formula, case, functional, remark, minimum adsorbate–surface H–Si distance [Å]
"atomic H adsorbed on PtSi(011) (indexed with b < a < c, Si termination) pre-dosed to 4.4 PF3 per nm²", A = 1.58 nm², rev-vdW-DF2, the surface itself rearranges; the layer rearranges into a lower form than its reference; the layer has a lower arrangement that the search missed; the search may have missed a lower arrangement of the layer, 1.50